compound, system, functional, remark, initial-state O 1s core-level binding energy shift relative to the O average in the defect-free film [eV], initial-state chemical shift of the O 1s XPS binding energy from the same atom's defect-free value [eV]
low-density a-InGaZnO4 (ρ = 5.53 g/cm³), "O atom (bonded to 1 In, 1 Ga and 1 Zn; 3.84 Å from the defect) at interstitial H (charge -1; as a hydroxyl; nearest metals In at 2.5 Å, In at 2.7 Å, Ga at 2.9 Å, In at 3.0 Å and Ga at 3.0 Å)", DFT (r2SCAN), "not checked against measurements; a learned potential made the glass; it may ionize in a larger cell; metals trap two of the electrons, and in HSE06 such forms are almost never as stable as charge +1; without the cell's charged background, about 0.2 eV higher per unit of positive charge; with the core hole its sign may differ", -0.20, -0.09